Simulation summary

Cl substituting for Ni at the coincidence interface of Pnma NiSi(010) with two sheets of graphene, one solute atom per 1.13 nm², matched at 4:21 surface cells, rotated by 12.6°, graphene strained by 2.4% and 1% by RPBE+D4 (remark: not checked against measurements; an idealized interface, with no sites tried inside the graphene; its dispersion energy is unsure; its electronic state is unsure; the solute relaxes over 1 Å off that site) → solute binding energy at the most stable site relative to a substitutional site in bulk NiSi, negative if bound -5.88 eV